Compound	System	Method	Remark	Thermodynamic transition level ε(+2/0) relative to the valence band maximum of amorphous In₂O₃ [eV]
O vacancy in the vicinity of the a-In₂O₃/a-HfO₂ interface	a-In₂O₃ side, 1.3 Å from interface 1, local coordination 1 Hf + 3 In	HISS	one site in one model; one charge is only metastable; the glass itself may hold the carrier; a nearby site is lower; a lower state of another sort isn't counted; not converged with the cell's size; a lower structure may be missing; the same calculation in HSE06 missed its lab check	3.81